Computed values

- ZrCp(NMe2)3 adsorbed on bare Pt(111), coverage 0.94 per nm², intact: r²SCAN+rVV10 shortest bond from adsorbate N to surface Pt 2.13 Å, largest change in Zr-N bond length on adsorption 0.150 Å, largest change in Zr-C bond length on adsorption 0.103 Å, largest change in C-N bond length on adsorption 0.026 Å